- GeS (germanium monosulfide), sheet: r2SCAN ionization energy 5.3 eV
- SnSSe, sheet, ε_biax = -1.6% in plane: PBEsol (remark: doubtful) ionization energy 6.1 eV
- BiSbI6, sheet, uniaxial ε = -2% along the shortest lattice translation: HSE06 ionization energy 6.8 eV
- SnSc2Te4, sheet: PBE ionization energy 5.1 eV
- BiCl3 (bismuth chloride), sheet, uniaxial strain of -0.8% in the sheet plane, transverse to the shortest primitive vector: PBE ionization energy 7.8 eV
- PbZnTe2, sheet: revPBE+D3(BJ) (remark: doubtful) ionization energy 5.3 eV
- Ga6Te3Se2S, sheet, uniaxial ε = +1.5% along the shortest lattice translation: PBE (remark: doubtful) ionization energy 5.5 eV
- AlI3 (aluminum iodide), sheet, ε_biax = +3% in plane: r²SCAN+D3(BJ) ionization energy 6.7 eV
- WMoS2Te2, sheet: LDA ionization energy 5.4 eV
- W2S3Se, sheet, uniaxial ε = +1.5% along the shortest lattice translation: LDA (remark: doubtful) ionization energy 5.6 eV
- MoSTe, sheet, +2% uniaxial strain along the shortest lattice vector, other dimensions fixed: r2SCAN (remark: doubtful) ionization energy 6.0 eV
- Sb2Se3 (antimony selenide), sheet, ε_biax = +1% in plane: PBE ionization energy 5.3 eV
- AsP, sheet, ε_biax = +1.5% in plane: HSE06@PBE ionization energy 5.0 eV
- MoS2 (molybdenum disulfide), sheet, uniaxial strain of +0.8% in the sheet plane, transverse to the shortest primitive vector: PBE ionization energy 5.9 eV
- WSeTe, sheet: PBEsol ionization energy 4.9 eV
- BAs (boron arsenide), sheet: RPBE ionization energy 4.9 eV